Crystal & Symmetry & Method & Remark & ΔH_mix relative to SnHfGe2O7 (C2) and SnHfSi2O7 (C2) [meV/atom] \\
\hline
SnHfSiGeO7 & P1 & DFT (PBEsol) & doubtful: the cell and its end members may not have kept one structure & 2.687 \\